First-principles data

crystal  symmetry  case  theory  remark  result
bare Mo(110) slab  -  reaction Ru(EtCp)2 → C14H17Ru* + H* (by C-H scission; Ru(EtCp)2 = bis(ethylcyclopentadienyl)ruthenium) at a full inhibitor layer of pyridine (bound by pyridine → C5H4N* + ½ H2; 4.6 per nm²), less one molecule per cell,, surface cell area 1.54 nm²  r²SCAN+rVV10  the inhibitors move aside, over an unknown barrier  partial charge of the reacting C atom at the transition state from Bader analysis -0.24 e; partial charge of the reacting H atom at the transition state from Bader analysis -0.20 e
aqueous oxidation of the Si-H bond of Si(OSiH3)3-H (a cluster model of silicon's native oxide) by H2O2 with F⁻  -  extra explicit H2O: 3, etchant: 1 M and preassociated, oxidation: multistep  ωB97M-V/C-PCM//B3LYP-D4  this method missed its lab check; the change with temperature is unreliable; probably too high, as this functional overestimates saddles with a long O-O bond  log10 of the pseudo-first-order Eyring rate constant per bond in s⁻¹ at 80 °C and 1 mol/L preassociated etchant -5.2
the reaction CCCCC* → CCCC* + C* on Si-terminated C54-TiSi2(111)  -  -  harmonic transition-state theory on r²SCAN+rVV10//rev-vdW-DF2  the same calculation in rev-vdW-DF2 missed its lab check on barriers; the surface itself rearranges; the barrier may be too low, as DFT didn't follow the whole path  log10 of the forward rate constant in s⁻¹ at 200 °C -2.6; log10 of the forward rate constant in s⁻¹ at 300 °C 0.2; log10 of the forward rate constant in s⁻¹ at 400 °C 2.1; log10(k_rev/s⁻¹) at 300 °C, per site at unit coverages 4.0
H/O/TiN(111) with a full O layer on the next-layer N sites and an H:O ratio of 1:3, H sitting on O  -  bis(dimethylamino)dimethylsilane adsorbed, surface cell area 0.93 nm²  transition-state theory on rev-vdW-DF2//r²SCAN+rVV10  not checked against measurements  Arrhenius parameter E_a of molecular desorption at 250 °C 1.02 eV; log10 of the rate coefficient for molecular desorption in s⁻¹ at 150 °C 6.7; log10 of the rate coefficient for molecular desorption in s⁻¹ at 250 °C 9.0; log10 of the rate coefficient for molecular desorption in s⁻¹ at 350 °C 10.6; log10 of the rate coefficient for molecular desorption in s⁻¹ at 450 °C 11.7
Pca2₁ HfO2 with Al on 6.25% and Nb on 6.25% of the cation sites  -  (001) film, equibiaxial strain 0%, one SQS realization, cell contents Hf28Al2Nb2O64  r²SCAN+rVV10  not checked against measurements  unit-cell edge length a 5.235 Å; cell length b 4.979 Å; unit-cell dimension along the c axis 5.022 Å
gaseous ZnCl(NiPr2)⁻  -  doublet, anion of: chloro(diisopropylamido)zinc  ωB97X-D3(BJ)  -  Zn–Cl distance 2.313 Å; Zn–N distance 1.941 Å; Cl–Zn–N angle 117 deg
antipolar orthorhombic (Pbca) HfO2 with Sc on 12.5% of the cation sites and compensating vacancies on 3.12% of the O sites  -  stress-free, one quasi-random Hf28Sc4O62 cell  r²SCAN+rVV10  not checked against measurements  ΔE vs. Pca2_1 -11.1 meV per formula unit
TaB2  P6/mmm  Co migration by the vacancy mechanism, on Ta's site, paired with a vacancy of Ta  RPBE on r²SCAN geometries  not checked against measurements  solute–vacancy binding energy (positive = attractive) -0.25 eV